Computed values

Within DFT-PBEsol, InBSb2 [P-4m2] (+0.8% uniaxial strain along [001]) is found to have a mean transverse normal strain of -0.274 %.

Within r2SCAN+rVV10, GeBiSe3 [R-3, #148] is found to have an electron band mass of 0.14 mₑ.

Within WC, LiAuSrSi2 [I-4m2, #119] is found to have a volume per atom of 19.1 Å³ per atom.

Within PET-OMat-S (machine-learned potential), AlInSc2N4 [Cm, #8] is found to have a Hill shear modulus of 119.1 GPa, a Hill-averaged Young's modulus of 296.1 GPa, a polycrystalline Poisson's ratio ν (Hill average) of 0.243, a longitudinal sound speed in the polycrystalline material of 8.097 km s⁻¹, a vt (polycrystal) of 4.717 km s⁻¹ and a Debye temperature derived from elastic moduli of 697.2 K.

HgZnBe2S4 [P-42m, #111] was studied in r2SCANh, where its theoretical band-gap energy equals 2.94 eV.

AlWO4 [C2/m, #12] was studied in HISS, where its theoretical band-gap energy equals 2.91 eV.

Cu3PtSr2 [R-3m, #166] was studied in MACE-MPA-0 (machine-learned potential), where its B0 equals 64 GPa.

Within DFT (LDA), AuPtRuV [Pmmm, #47] (remark: doubtful: it includes the strain energy of another functional's geometry) is found to have a formation enthalpy of -0.06 eV per atom.

Within SG4, Ge3Si2C [P3m1, #156] (under biaxial strain of +2.4% in the (11-20) plane) is found to have a volume per atom of 18.5 Å³ per atom.

NbLiK2O4 [I-4, #82] was studied in DFT-PBEsol, where its volume per atom equals 16.2 Å³ per atom.

Ga2AsPSe6Te2 [P1, #1] was studied in DFT-PBEsol (remark: doubtful), where its mean high-frequency relative permittivity equals 13.45 and its zero-frequency electronic refractive index (directional average) equals 3.667.

Within DFT (r2SCAN), CoMoEuP2 [I-4m2, #119] (constrained to the EuFeCoP2 lattice) is found to have a magnetic moment of 1.72 μB per atom.